Computed values

Q: What does PBEsol (partly with r2SCAN force constants) + T-matrix and Boltzmann transport give for Ca on C's site in 4H-SiC (space group P63mc) (4H polytype, hexagonal (h) C site, charge +2, Ca relaxed off the site, no free-carrier scattering, averaged over directions) (remark: the same calculation in r2SCAN missed its lab check on dopants that give free carriers; the defect's scattering is probably a little low; may not be converged in the phonon mesh; rough, as its electronic state depends on the k-points)?
A: The lattice contribution to the thermal conductivity at 300 K with 1 × 10¹⁷ defects per cm³ is 421 W m-1 K-1, the κ_ph (T = 300 K, n_def = 1 × 10¹⁸ cm⁻³) is 392 W m-1 K-1, the lattice heat conductivity for 1 × 10¹⁹ defects per cubic centimeter at 300 K is 284 W m-1 K-1 and the lattice thermal conductivity (LTC) with 1 × 10^20 defects/cm^3 at T = 300 K is 135 W m-1 K-1.